PBEsol+D3 predicts that HgMg3Se2Te2 [Cmm2] has an average electron effective mass of 0.13 m₀.
HSE06 predicts that CsMg4P4Rb3 [I4mm] has an average electron effective mass of 0.20 m₀.
r2SCAN+D3(BJ) predicts that a freestanding sheet of AsS2 [C2] (1 layer) has an average electron effective mass of 1.16 m₀.
r2SCAN-L predicts that a freestanding sheet of F2H2Sn [P21] (1 layer) (remark: doubtful) has an average electron effective mass of 1.77 m₀.
PBEsol predicts that CuFrLi2Na2P2 [C2/m] (remark: doubtful) has an average electron effective mass of 0.35 m₀.
r2SCAN+rVV10 predicts that Ga2SeSi [I-42d] has an average electron effective mass of 0.19 m₀.
HSE06+D3 predicts that a freestanding sheet of CrS2 [R3m] (3 layers) has an average electron effective mass of 0.66 m₀.
EV93 predicts that a sheet of SnGeS2Se2 [P21/m] (3 layers) (remark: doubtful) has an average electron effective mass of 0.34 m₀.
r2SCAN predicts that HfZr2TiSi4O16 [P-4m2] (remark: doubtful) has an average electron effective mass of 3.38 m₀.
r2SCAN predicts that GePbS4SeSn4Te [Cm] has an average electron effective mass of 0.51 m₀.
PBEsol gives Br2O4Sn3Te [Amm2] an average electron effective mass of 0.32 m₀.
PBEsol gives AuGaS2 [Cc] an average electron effective mass of 0.25 m₀.
PBEsol gives AsO5Ta [P4/n] an average electron effective mass of 0.61 m₀.
HLE17 gives a freestanding sheet of Bi2Te3 [R3m] (1 layer) an average electron effective mass of 0.13 m₀.
r2SCAN+rVV10 predicts that Ga5BN6 [P-62m] has an average electron effective mass of 0.27 m₀.
PBEsol predicts that Ba2Al3GaSe8 [Pm] has an average electron effective mass of 0.50 m₀.
rev-vdW-DF2 gives BiS3Sb2ScTe3 [Pm] an average electron effective mass of 0.44 m₀.
r2SCAN+rVV10 predicts that Ge3Ni2O8 [C2/m] has an average electron effective mass of 1.43 m₀.
r2SCAN predicts that CaIn2S4 [I422] has an average electron effective mass of 0.30 m₀.
r2SCAN+rVV10 gives MgO4W [C2/c] an average electron effective mass of 2.78 m₀.
PBEsol predicts that HfO6S2TiZr2 [C2] (remark: doubtful) has an average electron effective mass of 4.53 m₀.
PBEsol predicts that CdHgMg2Se4 [P3m1] has an average electron effective mass of 0.07 m₀.
GAM gives a freestanding sheet of AgCNO [P21/m] (2 layers) an average electron effective mass of 1.44 m₀.
r2SCAN predicts that CaGe2O9Sn2 [C2] has an average electron effective mass of 0.34 m₀.